Calculated properties

When Al3Ru2 (space group I4/mmm) is calculated with PBE, the average volume per atom is 13.8 A^3/atom.